clean (111) surface of platinum, reaction HfCl4 → HfCl3* + Cl* at a full inhibitor layer of butylphosphonic acid (bound by BuPO3H2 → PC4H10O3* + ½ H2; 4.8 per nm²), less one molecule per cell,, cell footprint 1.67 nm² | r2SCAN+rVV10 (remark: an unconfirmed saddle; the reference layer relaxed to a lower form) | Bader charge of the reacting Pt atom at the transition state -0.05 e | Bader charge of the reacting Hf atom at the transition state 2.60 e | Bader charge of the reacting Cl atom at the transition state -0.60 e